First-principles data

[r2SCAN meta-GGA] rhombohedral Zr6CrN7 (R-3m, No. 166): unit cell dimension a = 3.210 Å, c-axis lattice parameter = 54.55 Å
[PET-OMAD-S (machine-learned potential)] tetragonal SrGaN(100) surface (P4/nmm, No. 129), d_slab = 13.2 Å: surface formation energy = 0.92 J/m2
[r2SCAN meta-GGA] YPd4Al3 (R-3m): unit cell dimension a = 4.281 Å, c-axis lattice parameter = 25.23 Å
[HISS] trigonal Cd2ZnS2Te (P3m1, No. 156), Hg_Cd defect (next to 4 S), site fraction 1/8: calculated largest gap near EF = 0.779 eV, calculated E_gap (HOMO-LUMO) = 0.779 eV